DFT results

We ran r2SCAN+D3 on LaNi12B6 [Cmc21] and found that its formation energy is -0.41 eV per atom.
We ran r2SCAN-L on B33 ZrPt and found that its formation energy is -1.14 eV per atom. In the lab, it shows a formation enthalpy of -190 kJ/mol, or -0.99 eV/atom.
We ran HSE06+D3 on corundum-type Mg₄Ta₂O₉ [P3̄c1, trigonal] and found that its formation energy is -2.98 eV per atom.
When rocksalt thorium monocarbide is calculated with BLYP, the formation energy is -0.36 eV per atom. When it is measured, the formation enthalpy is -29.6 kcal/mol (298.15 K, combustion calorimetry).